{"compound": "bare Mo(110)", "system": "MoCl5 adsorbed on a full inhibitor layer of pyrrole (bound by pyrrole → C4H4N* + ½ H2; 4.6 per nm²), less one molecule per cell,, 1.54 nm² cell, gas at 10 Pa", "method": "transition-state theory on optB88-vdW//r2SCAN+rVV10", "remark": "not checked against measurements; the inhibitors move aside, over an unknown barrier; with estimated vibrations", "log10 of the equilibrium fractional coverage by the intact molecule at 400 °C, ignoring reactions": 0.0}
{"compound": "polar orthorhombic (space group No. 29) ZrO2 co-substituted with Gd (12.5% of cation sites) and Si (6.25% of cation sites) plus compensating O-site vacancies (3.12% of O sites)", "system": "stress-free, Zr26Gd4Si2O62 SQS supercell, one configuration", "method": "r2SCAN+rVV10", "remark": "the polar phase is strongly distorted", "effective coordination number of O": 3.0, "mean bond length at O sites [Å]": 2.086}